We ran PBEsol, with the gap widened to HSE06's on orthorhombic La$_{2}$O$_{5}$Sr$_{2}$ (Cmce, #64) and found that its optical dielectric constant ε$_{∞}$ with the gap opened to match HSE06 is 4.0 and its static relative permittivity ε$_{r}$ with the bandgap opened to match HSE06 is 35.7.
We ran PBEsol, with the gap widened to HSE06's on orthorhombic BaO$_{3}$Zn$_{2}$ (Immm, #71) and found that its optical dielectric constant ε$_{∞}$ with the gap opened to match HSE06 is 4.2 and its static relative permittivity ε$_{r}$ with the bandgap opened to match HSE06 is 29.5.